Calculated properties

Crystal & Symmetry & Case & lab value & Method & Remark & Result \\
\hline
AuAgF4 & I4/mcm & neutral vacant silver site, 24-atom cell, μi = μi(pure element) & - & SevenNet-l3i5 (machine-learned potential) & - & formation energy 1.34 eV \\
delafossite CuInO2 & R-3m & neutral In interstitial, 28-atom cell, from the pure elements & - & PBE+D3 & doubtful: it includes the strain energy of another functional's geometry & formation energy 2.07 eV \\
IrTaSi2 & Pmn2_1 & - & - & PBE & - & unit-cell parameter a 4.126 angstrom; lattice constant b 5.602 angstrom; c-axis length 5.029 angstrom; density ρ 12.27 g/cm^3; average nearest-neighbor distance 2.543 angstrom; shortest interatomic distance 2.520 angstrom \\
GaScN2 & P3m1 & (11-20) facet, 10.1 Å thin film & - & PBEsol & - & ionization potential 4.39 eV \\
BiSb5Te6 & P3m1 & - & - & PBE+D3(BJ) & - & unit-cell parameter a 4.314 angstrom; c-axis length 23.38 angstrom \\
Cu2Au & P-3m1 & (11-20) facet, 4.1 Å thin film & - & LDA & - & density of states within about 0.2 eV of the Fermi energy 0.318 states/eV per atom \\
Heusler SnFeRu2 & - & (110) facet, 4.3 Å thin film & - & PBEsol & - & total magnetic moment per atom 0.69 Bohr magnetons per atom \\
Si3N4 & - & slab model of the (0001) surface, around 7 Å in thickness & - & revTPSS & - & ionization potential 5.79 eV \\
ZnAg2O4 & I4_1/amd & boron dopant on a zinc site, 1/4 substitution & - & PBEsol & - & unit-cell parameter a 5.719 angstrom; c-axis length 10.79 angstrom; average distance from the dopant site to its 4 nearest neighbors 1.508 angstrom; ΔV/V (per-atom volumes) -3.218 % \\
Pd4Ba2PNSb2 & P4mm & - & - & LAK & doubtful & density of states within about 0.4 eV of the Fermi energy 0.355 states/eV per atom \\
Ga2In3As5 & Cm & neutral Ga vacancy (site 1 of 2), 40-atom cell, from the pure elements & - & r2SCAN & doubtful & formation energy 3.49 eV \\
CoWP & Pnma & (010) surface, 7.4 Å film & - & BLYP & - & density of states within about 0.2 eV of the Fermi energy 0.926 states/eV per atom \\
WSTe & P6_3mc & atomically thin sheet, layer count 2 & - & r2SCAN & doubtful & ionization potential 3.15 eV \\
AgCl & P6_3mc & (10-10) facet, 10.9 Å thin film & bulk AgCl (phase not stated): band gap = 3.2 eV (50 K) & HSE06@PBE & - & calculated band gap 2.78 eV \\
CdPbSTe & Cm & - & - & PBE & - & average volume per atom 27.7 Å³ per atom \\
CsCl-type MnV & - & (110) facet, 11.9 Å thin film & - & PBE & doubtful & E_vac − EF 4.45 eV \\